Calculated properties

inverse spinel magnesium indium oxide (P4122), temperature: 900, bands: hse06, carriers: electrons, doping: 19 / AMSET without the carriers' screening of phonons (r2SCAN's bands fitted to HSE06's, with spin-orbit coupling) / AMSET-calculated electron mobility μe at 900 K 20 cm²/Vs / electron mobility μe at 900 K along the second-highest-mobility axis (AMSET) 20 cm²/Vs / relative contribution of polar optical phonons to electron scattering in the pure crystal at 900 K 99 % / polar optical phonon scattering rate of electrons in the pure crystal at 900 K 298.6 per ps / electron mobility at n = 10¹⁹ cm⁻³ and 900 K (AMSET) 18 cm²/Vs / electrical conductivity σ calculated with AMSET for 10¹⁹ cm⁻³ electron doping at 900 K 28 S/cm
La3InO6 (Cmc21) / AMSET without the carriers' screening of phonons (r2SCAN's bands fitted to HSE06's, with spin-orbit coupling) / AMSET-calculated electron mobility μe at 900 K 5 cm²/Vs / n-type PF_max at 900 K calculated with AMSET 1.8 μW/(cm K²) / Seebeck coefficient calculated with AMSET at 900 K and an electron concentration of 10¹⁹ cm⁻³ -340 μV K⁻¹ / zT_max (n-type, 900 K, assumed κ_lat) 0.14 / electron mobility μe at 900 K along the second-highest-mobility axis (AMSET) 5 cm²/Vs / polar optical phonon scattering rate of electrons in the pure crystal at 900 K 579.1 per ps
CdGaPS (R3m) / AMSET without the carriers' screening of phonons (r2SCAN's bands fitted to HSE06's, with spin-orbit coupling) / AMSET-calculated electron mobility μe at 900 K 117 cm²/Vs / n-type PF_max at 900 K calculated with AMSET 9.6 μW/(cm K²) / Seebeck coefficient calculated with AMSET at 900 K and an electron concentration of 10¹⁹ cm⁻³ -215 μV K⁻¹ / zT_max (n-type, 900 K, assumed κ_lat) 0.46 / electron mobility μe at 900 K along the second-highest-mobility axis (AMSET) 122 cm²/Vs / polar optical phonon scattering rate of electrons in the pure crystal at 900 K 75.9 per ps
CaFe2O4-type BaLa2O4 / AMSET without the carriers' screening of phonons (r2SCAN's bands fitted to HSE06's, with spin-orbit coupling) / AMSET-calculated electron mobility μe at 900 K 2 cm²/Vs / n-type PF_max at 900 K calculated with AMSET 1.8 μW/(cm K²) / Seebeck coefficient calculated with AMSET at 900 K and an electron concentration of 10¹⁹ cm⁻³ -396 μV K⁻¹ / zT_max (n-type, 900 K, assumed κ_lat) 0.14 / electron mobility μe at 900 K along the second-highest-mobility axis (AMSET) 2 cm²/Vs / polar optical phonon scattering rate of electrons in the pure crystal at 900 K 834.0 per ps
Sr2Sn (Pnma), temperature: 900, carriers: electrons, doping: 19 / AMSET, without screening, in r2SCAN with spin-orbit coupling / AMSET-calculated electron mobility μe at 900 K 26 cm²/Vs / Seebeck coefficient calculated with AMSET at 900 K and an electron concentration of 10¹⁹ cm⁻³ -339 μV K⁻¹ / n-type PF_max at 900 K calculated with AMSET 12.6 μW/(cm K²)
spinel cadmium indium sulfide / AMSET without the carriers' screening of phonons (r2SCAN's bands fitted to HSE06's, with spin-orbit coupling) / AMSET-calculated electron mobility μe at 900 K 65 cm²/Vs / n-type PF_max at 900 K calculated with AMSET 5.6 μW/(cm K²) / Seebeck coefficient calculated with AMSET at 900 K and an electron concentration of 10¹⁹ cm⁻³ -216 μV K⁻¹ / zT_max (n-type, 900 K, assumed κ_lat) 0.35 / electron mobility μe at 900 K along the second-highest-mobility axis (AMSET) 65 cm²/Vs / polar optical phonon scattering rate of electrons in the pure crystal at 900 K 152.9 per ps
Ba2AgScO4 (P4/mmm) / AMSET without the carriers' screening of phonons (r2SCAN's bands fitted to HSE06's, with spin-orbit coupling) / AMSET-calculated electron mobility μe at 900 K 1 cm²/Vs / n-type PF_max at 900 K calculated with AMSET 3.5 μW/(cm K²) / Seebeck coefficient calculated with AMSET at 900 K and an electron concentration of 10¹⁹ cm⁻³ -520 μV K⁻¹ / zT_max (n-type, 900 K, assumed κ_lat) 0.27 / electron mobility μe at 900 K along the second-highest-mobility axis (AMSET) 2 cm²/Vs / polar optical phonon scattering rate of electrons in the pure crystal at 900 K 992.0 per ps
Mg5CdO6 (C2/m) / AMSET without the carriers' screening of phonons (r2SCAN's bands fitted to HSE06's, with spin-orbit coupling) / AMSET-calculated electron mobility μe at 900 K 11 cm²/Vs / n-type PF_max at 900 K calculated with AMSET 2.0 μW/(cm K²) / Seebeck coefficient calculated with AMSET at 900 K and an electron concentration of 10¹⁹ cm⁻³ -274 μV K⁻¹ / zT_max (n-type, 900 K, assumed κ_lat) 0.15 / electron mobility μe at 900 K along the second-highest-mobility axis (AMSET) 11 cm²/Vs / polar optical phonon scattering rate of electrons in the pure crystal at 900 K 422.4 per ps
Ga2SbSe4 (P4/nnc) / AMSET without the carriers' screening of phonons (r2SCAN's bands fitted to HSE06's, with spin-orbit coupling) / AMSET-calculated electron mobility μe at 900 K 1 cm²/Vs / n-type PF_max at 900 K calculated with AMSET 4.5 μW/(cm K²) / Seebeck coefficient calculated with AMSET at 900 K and an electron concentration of 10¹⁹ cm⁻³ -569 μV K⁻¹ / zT_max (n-type, 900 K, assumed κ_lat) 0.34 / electron mobility μe at 900 K along the second-highest-mobility axis (AMSET) 1 cm²/Vs / polar optical phonon scattering rate of electrons in the pure crystal at 900 K 501.3 per ps
InAl2P3 (Cc) / AMSET without the carriers' screening of phonons (r2SCAN's bands fitted to HSE06's, with spin-orbit coupling) / AMSET-calculated electron mobility μe at 900 K 49 cm²/Vs / n-type PF_max at 900 K calculated with AMSET 29.8 μW/(cm K²) / Seebeck coefficient calculated with AMSET at 900 K and an electron concentration of 10¹⁹ cm⁻³ -410 μV K⁻¹ / zT_max (n-type, 900 K, assumed κ_lat) 1.32 / electron mobility μe at 900 K along the second-highest-mobility axis (AMSET) 53 cm²/Vs / polar optical phonon scattering rate of electrons in the pure crystal at 900 K 80.0 per ps
Cu2InBS4 (I-4) / AMSET without the carriers' screening of phonons (r2SCAN's bands fitted to HSE06's, with spin-orbit coupling) / AMSET-calculated electron mobility μe at 900 K 52 cm²/Vs / n-type PF_max at 900 K calculated with AMSET 6.0 μW/(cm K²) / Seebeck coefficient calculated with AMSET at 900 K and an electron concentration of 10¹⁹ cm⁻³ -267 μV K⁻¹ / zT_max (n-type, 900 K, assumed κ_lat) 0.43 / electron mobility μe at 900 K along the second-highest-mobility axis (AMSET) 53 cm²/Vs / polar optical phonon scattering rate of electrons in the pure crystal at 900 K 95.3 per ps
CuBe2AlTe4 (I-42m) / AMSET without the carriers' screening of phonons (r2SCAN's bands fitted to HSE06's, with spin-orbit coupling) / AMSET-calculated electron mobility μe at 900 K 44 cm²/Vs / n-type PF_max at 900 K calculated with AMSET 48.9 μW/(cm K²) / Seebeck coefficient calculated with AMSET at 900 K and an electron concentration of 10¹⁹ cm⁻³ -472 μV K⁻¹ / zT_max (n-type, 900 K, assumed κ_lat) 1.78 / electron mobility μe at 900 K along the second-highest-mobility axis (AMSET) 40 cm²/Vs / polar optical phonon scattering rate of electrons in the pure crystal at 900 K 69.0 per ps